DFT results

Formula	Space group	Case	Theory	Remark	Result
interstitial H in non-crystalline In-Zn oxide of metal ratio In:Zn = 1:5	-	S6 (150-atom structural model)	r2SCAN	a learned potential made the glass; not checked against measurements; the RPA puts such levels lower in energy	position of the (+1/-1) defect level below the bottom of the conduction band (energetically most favourable site for each charge, hydride centres only at -1) -0.96 eV; defect level +1/-1 below EC (positive = below the CBM), with each charge state at its minimum-energy site -0.96 eV
an isolated pair of neutral P and Mn atoms	-	lowest electronic state found, relative to the separate atoms	scalar-relativistic PBE0	not checked against measurements	interaction energy at a separation of 0.5 Å 772.6 eV; interaction energy at a separation of 0.6 Å 451.8 eV; interaction energy at a separation of 0.7 Å 276.5 eV; interaction energy at a separation of 0.8 Å 165.8 eV; interaction energy at a separation of 0.9 Å 99.06 eV; interaction energy at a separation of 1 Å 60.84 eV
amorphous InGaZnO4 of low density (4.75 g/cm³)	-	In atom (neighbours O at 2.06, 2.12, 2.14 and 2.16 Å; nearest metal Zn at 2.89 Å; 1.74 Å from the defect) with the most spin in its sphere at an O vacancy (charge +1; the missing O was bonded to 1 In, 1 Ga and 1 Zn; nearest metals In at 1.7 Å, Zn at 1.9 Å, Ga at 2.7 Å, Zn at 2.9 Å and Zn at 3.6 Å)	LAK on r²SCAN geometries	not checked against measurements; a learned potential made the glass; the isotropic part lacks core polarization; this form is never the stable one in HSE06	A_iso(¹¹⁵In) 2044 MHz; principal hyperfine parameter Aii of ¹¹⁵In (smallest in magnitude) 1960 MHz; ¹¹⁵In hyperfine coupling tensor principal component (intermediate in magnitude) 1968 MHz; largest-magnitude eigenvalue of the In-115 hyperfine matrix 2204 MHz
slab of Pca2_1 Hf0.5Zr0.5O2(111) in contact on both sides with the (111) surface of short-circuited rhodium electrodes	-	6 cation planes thick, ordered alloy, fcc Rh strained to fit the film, abrupt single-domain model, polarization counted from cubic fluorite, polarized from bottom to top, with one O vacancy just above cation plane 1 from the bottom (by its place in the cubic fluorite), on a site that is fourfold in the bulk, one per 45 Å², neutral cell	r²SCAN+rVV10	not checked against measurements	distance of the closest zirconium atom from the vacancy site in the optimised geometry 2.19 Å; distance of the closest oxygen atom from the vacancy site in the optimised geometry 1.96 Å; distance of the closest hafnium atom from the vacancy site in the optimised geometry 2.33 Å
OH- and H-covered AlN(10-10), each outermost Al bearing one OH and each outermost N one H	-	reaction O-H* + SiMe3(NMe2) → O-SiMe3* + HNMe2 (first ligand exchange), in-plane supercell area 0.93 nm²	r²SCAN+rVV10	not checked against measurements	E_ads of the unreacted molecule (negative = bound) -0.75 eV; reaction energy ΔE, separated reactants → separated products -0.94 eV; E(adsorbed products) − E(separated reactants), before desorption -1.24 eV; desorption energy of the volatile product 0.31 eV
hydrogen-terminated silicon (111) with one Si-H bond per top-layer atom	-	etch step (*Si)Si(OH)3 + HCl(g) → *SiH + SiCl(OH)3(g) (HCl breaking the last Si-Si back bond), A_cell = 1.15 nm²	HSE06-D3(BJ)//r²SCAN+rVV10 with a CCSD(T) cluster correction	not checked against measurements	adsorption energy ΔE_ads of the unreacted species (more negative = more strongly bound) -0.33 eV; overall reaction energy (isolated reactants to isolated products) -0.71 eV; reaction energy ΔEr (free reactants to adsorbed products, desorption excluded) -1.02 eV; E_des of the gaseous product 0.31 eV
AlMe3 adsorbed on α-cristobalite SiO2(101) with 4.9 Cl per nm²	-	coverage 0.61 per nm², intact	r²SCAN+rVV10	at best metastable, as a reacted form is lower in r2SCAN+rVV10	closest bonding distance of adsorbate Al to surface Cl 2.81 Å
surface reaction Al(CH3)2BrCl* → Al(CH3)2Cl* + Br* on the Al-terminated γ-TiAl(110) surface	-	-	harmonic transition-state theory on rev-vdW-DF2	this method missed its lab check on barriers	log10(kf/s⁻¹) at 200 °C 7.3; log10(kf/s⁻¹) at 300 °C 8.3; log10(kf/s⁻¹) at 400 °C 8.9; log10 of the reverse reaction rate per site in s⁻¹ at unit coverages and 300 °C 7.8
gas-phase dissociation TiEt → Ti + C2H5	-	-	ωB97M-V//ωB97X-D3(BJ)	not checked against measurements; a ground state's spin is unsure	dissociation energy at 0 K 1.81 eV
In-Ga-Zn oxide (amorphous, 2:1:2 metal atomic ratio)	-	O atom (bonded to 3 In and 1 Zn; 3.92 Å from the defect) at interstitial H (charge -1; as H on metal; nearest metals In at 1.8 Å, In at 2.0 Å, In at 3.0 Å, Ga at 3.0 Å and Zn at 3.2 Å)	LAK on r²SCAN geometries	such values missed their lab check; a learned potential made the glass; usually not the lowest form at this charge	¹⁷O NMR quadrupolar coupling parameter C_Q 3.50 MHz
SF6 adsorbed on bare GaN(10-10)	-	coverage 1.01 per nm², intact	r²SCAN+rVV10	at best metastable, as a reacted form is lower in r2SCAN+rVV10	surface preparation energy (distortion to the adsorption geometry) 0.00 eV; E(adsorbate in adsorbed geometry) − E(relaxed free adsorbate) 0.02 eV; ΔE_int of the deformed adsorbate and slab -0.37 eV; nonlocal correlation contribution to the adsorption energy (dispersion) -0.25 eV
interstitial Al in borosilicate glass at 4 B : 15 Si	-	charge state +3, EF at midgap, averaged over the lowest-energy site of each cell	DD-PBE0 on r²SCAN geometries	not checked against measurements; the glass is a bond-switching model	solution energy relative to a free Al atom -0.60 eV
Σ = 5 (310) symmetric tilt boundary about [001] in fcc copper decorated with substitutional bismuth	-	0 K tensile test normal to the grain boundary with no lateral cell relaxation, one Bi atom for every 0.20 nm² of boundary, 40-site bicrystal model measuring 3.6 Å in its narrowest direction with a boundary every 12 Å, original gauge length for strain taken as the clean bicrystal's length	r2SCAN	-	distance between the Cu-Cu neighbours that the load stretches most (at 0% strain) 2.56 Å; distance from the center of the largest void to the nearest nucleus at 0% strain 2.0 Å
the Σ77 (645)[11-2] symmetric tilt grain boundary in bcc Mo	-	-	r²SCAN + Landauer transport	this method missed its lab check; may not be converged	RA product 0.791 fΩ m²; mean reflection coefficient for electrons 48.8 %; Landauer conductance per unit cross-sectional area 0.6167 ×10¹⁵ S/m²
tetragonal Ru2Al3	I4/mmm	off-center N_Ru	RPBE + defect scattering theory	not checked against measurements	isotropic average of the dilute-limit defect resistivity per at.% 52.8 μΩ cm per at.%
bare Al(111)	-	Cl atom (bonded to Al of the surface) of the adsorbed product of the step MoO2Cl2 → MoO2Cl* + Cl*, coverage 0.91 per nm²	PBEsol ΔSCF on r²SCAN+rVV10 geometries	its lab check passed, but had no case like this; not fully relaxed in its magnetic state; the product may have lower forms	BE(Cl 2p3/2) relative to the Fermi edge with single-line experimental calibration 198.27 eV